Calculations on Ga4Ni3Y [P4/mmm] with r²SCAN yield a nearest neighbours (Ni–Ni) of 2.30 Å, a nearest neighbours (Ni–Ga) of 2.42 Å and a nearest neighbours (Y–Ni) of 3.05 Å. With r²SCAN, we obtain for Sn2InZn2 [P4/mbm] a plasma frequency of 7.46 eV, a rms Fermi velocity of 11.3 ×10⁵ m/s, a resistivity times mean free path of 10.5 ×10⁻¹⁶ Ω m², a lowest plasma frequency of 7.25 eV, a highest plasma frequency of 7.85 eV and a resistivity times mean free path along best axis of 9.71 ×10⁻¹⁶ Ω m². With r²SCAN, we obtain for MoTa12O33 [C2] a mean Bader basin volume (Ta) of 9.4 Å³, a mean Bader basin volume (Mo) of 10.3 Å³ and a mean Bader basin volume (O) of 15.1 Å³. With r²SCAN, we obtain for BiSn4Mg8 [Pm-3m] a mean Bader basin volume (Mg) of 8.8 Å³, a mean Bader basin volume (Sn) of 57.6 Å³ and a mean Bader basin volume (Bi) of 37.4 Å³. With r²SCAN, we obtain for GaPt2Mg4Ge [P-6m2] an elastic constant (C11) of 212 GPa, an elastic constant (C12) of 103 GPa, an elastic constant (C13) of 31.9 GPa, an elastic constant (C33) of 163 GPa and an elastic constant (C44) of 54.0 GPa. Calculations on IrVGe [F-43m] with r²SCAN yield a bulk over shear modulus of 2.77, a longitudinal sound speed of 5.31 km/s, a transverse sound speed of 2.62 km/s, a mean sound speed of 2.94 km/s, a Debye temperature of 346 K and a minimum lattice thermal conductivity of 0.92 W/(m K). Calculations on Eu3Ag2 [P4/mbm] with r²SCAN yield an interband ε2 (3 eV) of 4.9 and an interband ε2 (5 eV) of 3.3. Calculations on CuAgSn [F-43m] with r²SCAN yield an energy of formation of 0.1 eV/atom. Calculations on La2SrTe4 [Imma] with r²SCAN yield a r2SCAN gap without the coupling of 1.27 eV. Calculations on Ca4C3S [P1] with r²SCAN yield a permittivity at 633 nm (ε1) of 5.8 and a permittivity at 633 nm (ε2) of 3.8. Calculations on Fr6PoO6 [R-3] with HSE06 yield a theoretical least direct gap of 2.39 eV, a theoretical band gap with spin-orbit coupling of 2.38 eV and a theoretical least direct gap with spin-orbit coupling of 2.38 eV. With r²SCAN, we obtain for Dy2B4C [Immm] an elastic constant (C44) of 79.9 GPa, an elastic constant (C55) of 156 GPa and an elastic constant (C66) of 157 GPa.